SiPCl [Ima2] was studied in PBE+D3(BJ), where its static permittivity equals 25.4.
Na2SnMn3O8 (sodium tin manganese oxide) [No. 36] was studied in PBE+U, where its lattice constant a equals 5.929 Å, its lattice constant b equals 11.13 Å and its lattice constant c equals 10.17 Å.